Computed values

BiMg2O2(PO4) [Cmcm], neutral Bi vacancy, Bi-rich by r2SCAN meta-GGA -> unrelaxed formation energy 8.35 eV, change of net moment 1 μB
InAlN2 [Pna21], neutral vacancy on the N sublattice, under N-rich growth conditions, 4a site at x = 0.06, y = 0.6, z = 0.35 by r2SCAN meta-GGA -> unrelaxed formation energy 3.44 eV
CaZnSi3O8 [P-1], neutral vacancy on the O sublattice, 2i site at (0.27, 0.84, 0.35), O-rich conditions by r2SCAN meta-GGA -> unrelaxed formation energy 5.87 eV, change of net moment 0.0 μB
Y2Pd2Cu15 [R-3m], neutral vacancy on the Y sublattice, Y-rich conditions by r2SCAN meta-GGA -> unrelaxed formation energy 3.96 eV, change of net moment 0.0 μB
copper ditelluride [Pa-3], neutral vacancy on the Cu sublattice, Cu-rich conditions by r2SCAN meta-GGA -> unrelaxed formation energy 0.64 eV, change of net moment 0.0 μB
B2 rhodium aluminide [Pm-3m], neutral vacancy on the Rh sublattice, Rh-rich conditions by r2SCAN meta-GGA -> unrelaxed formation energy 2.40 eV, change of net moment 0.0 μB
La3CuGeS7 [P63], neutral La vacancy, La-rich by r2SCAN meta-GGA -> unrelaxed formation energy 10.07 eV
TiGe2 [P6222], neutral Ge vacancy, Ge-rich by r2SCAN meta-GGA -> unrelaxed formation energy 2.02 eV, change of net moment 0.0 μB